## triply charged cation [Rh(C₂H₃N₃)(H₂O)₅]³⁺ in water, octahedral, singlet, ligand bound by 1 ring N, protonated at ring N; ligand, in any protonation state: 1,2,4-triazole
B3LYP-D4/C-PCM with no outer waters results
rhodium–ring nitrogen bond length: 1.992 angstrom
shortest Rh–O(water) distance: 2.040 angstrom
length of the longest rhodium–water bond: 2.085 angstrom